DFT results

Crystal  Space group  Functional  Total magnetic moment per atom [μ_B/atom]
orthorhombic Ca1 Ga3  Cmcm, orthorhombic  r2SCAN+rVV10  0.0